DFT results

rhombohedral Cu3Ni (R-3m, No. 166) | PET-OMat-S (machine-learned potential) (remark: without LO-TO splitting) | highest-frequency Γ mode without LO–TO splitting: 267 cm-1
monoclinic Cd5ZnSeS3Te2 (Cm, No. 8) | rev-vdW-DF2 | average volume per atom: 28.8 Å³/atom
monoclinic Ba3Sr5Pb16 (Pm, No. 6) | HSE06 | calculated band gap: 0.00 eV
BaPt3O6 (Cmmm) | LDA (remark: doubtful: it includes the strain energy of another functional's geometry) | formation enthalpy: -1.22 eV per atom
monoclinic Se2S (C2, No. 5) | MACE-MPA-0+D3(BJ) (machine-learned potential) | average volume per atom: 27.8 Å³/atom
tetragonal RbBr2 (I4/mmm, No. 139) | HSE06 | formation enthalpy: -1.33 eV per atom
Fe5Sn (Cmmm), on the lattice of Fe5Ge | PBEsol (remark: doubtful: it relaxed to a cell whose proportions differ from the given one's by over 8%) | net magnetization: 1.43 μ_B/atom
cubic PdSnTe (F-43m, No. 216) | r²SCAN-L | D(E) averaged from about 0.2 eV below to about 0.2 eV above E_F: 0.233 states/eV per atom | mean Fermi speed: 3.840 10⁵ m/s